Simulation summary

r2SCAN run on ScHfO3(OH) (P21/c) finished: mean specific surface energy of the Wulff polyhedron = 0.82 J/m2, largest {hkl} Wulff area fraction = 44 %, flatness of the Wulff polyhedron = 2.25, elongation of the equilibrium crystal habit = 1.04, Wulff crystal sphericity = 0.80, formation energy of a 5 nm nanoparticle = -3.126 eV atom⁻¹
HSE06 run on La6Sc4Ga3Al2BO24 (I-42d) finished: calculated VBM–CBM gap = 4.68 eV
r2SCAN+rVV10 run on Rb2MgO2 (Ibam) finished: calculated VBM–CBM gap = 3.24 eV
r2SCAN run on Sc2GeS(10-14) (R-3m) finished: surface energy γ = 0.76 J/m2
r2SCAN run on Y2ThNi2(001) (Immm), NM calculation finished: E_vac − E_F = 2.87 eV
r2SCAN run on Y3Pt4Al7(40-1) (C2/m) finished: E_vac − E_F = 3.45 eV
r2SCAN run on Mg9Ga2O12 (C2/m), NM calculation finished: enthalpy of formation = -2.75 eV atom⁻¹
r2SCAN+rVV10 run on RhAsSe (Pna21) finished: crystal density = 8.09 g/cc, energy above the convex hull of competing phases = 19 meV atom⁻¹, cohesive energy E_c = 4.52 eV atom⁻¹; vs observed: RhAsSe (pyrite-type derivative): density = 8.16 g/cm³ (298 K, X-ray density)
r2SCAN run on MoPt2-type VPt2 (Immm), (110) surface finished: surface energy γ = 2.06 J/m2
r2SCAN+rVV10 run on Bi2AsS2 (C2/m) finished: crystal density = 7.19 g/cc, energy above the convex hull of competing phases = 15 meV atom⁻¹, cohesive energy E_c = 3.16 eV atom⁻¹
r2SCAN run on Hf5BN3 (P3m1) finished: enthalpy of formation = -1.47 eV atom⁻¹
r2SCAN run on HfZr3O8 (P1) finished: enthalpy of formation = -3.74 eV atom⁻¹
r2SCAN run on VCu(001) (P4/nmm) finished: E_vac − E_F = 4.50 eV
r2SCAN run on HfMo (Pm-3m) finished: crystal density = 12.56 g/cc, energy above the convex hull of competing phases = 187 meV atom⁻¹, cohesive energy E_c = 5.93 eV atom⁻¹, DOS at E_F = 1.83 per eV per atom
r2SCAN+rVV10 run on SbI (C2/m), (100) surface finished: surface energy γ = 0.13 J/m2
r2SCAN+U run on Y5W4Mo2O26 (P-1) finished: cell volume per atom = 14.4 Å^3/atom
revTPSS run on strontium oxide (P-3m1) finished: crystal density = 4.98 g/cc; vs observed: SrO (cubic, Fm-3m): density = 5.1 g/cm³ (298 K)
r2SCAN run on bismuth vanadate (P21/c) finished: crystal density = 6.05 g/cc, cohesive energy E_c = 5.15 eV atom⁻¹; vs observed: BiVO4 (pucherite, Pbcn): density = 6.57 g/cm³ (calculated from X-ray cell)
HSE06 run on SrPmCdF7 (P-1) (remark: 4f levels left out) finished: calculated VBM–CBM gap = 6.00 eV
r2SCAN run on BaZnO2 (I-42d) finished: calculated VBM–CBM gap = 2.92 eV
r2SCAN run on Nd2GeO5 (P21/c) finished: enthalpy of formation = -3.07 eV atom⁻¹
vdW-DF-cx run on SrCaN (C2/m) finished: enthalpy of formation = -0.78 eV atom⁻¹
r2SCAN+rVV10 run on NaInTe2 (I4/mcm) finished: crystal density = 5.29 g/cc, cohesive energy E_c = 2.93 eV atom⁻¹
r2SCAN run on BeZn2 (I4/mcm) finished: crystal density = 6.21 g/cc, energy above the convex hull of competing phases = 124 meV atom⁻¹, cohesive energy E_c = 2.12 eV atom⁻¹, DOS at E_F = 0.24 per eV per atom